DFT results

[HSE06] Sc2CuS2Te2O14 (space group #2) (remark: doubtful: a reported test of magnetic order or of stability may not show what is said of it): computed band gap = 4.15 eV